DFT results

Within r2SCAN+rVV10, one CO molecule in densified glassy SiO$_{2}$ (at the saddle point of the hop through one cell's limiting aperture, a ring window of 7 Si and 7 O atoms, centered 2.03 Å from the closest atom of the undeformed glass, nearest contact C–O 2.41 Å) (remark: the glass is a bond-switching model) is found to have a harmonic wavenumber of the guest with the glass held still (highest mode) of 2120 cm-1, a harmonic wavenumber of the guest with the glass held still (2nd highest mode) of 350 cm-1, a harmonic wavenumber of the guest with the glass held still (3rd highest mode) of 320 cm-1, a harmonic wavenumber of the guest with the glass held still (4th highest mode) of 250 cm-1 and a harmonic wavenumber of the guest with the glass held still (5th highest mode) of 230 cm-1.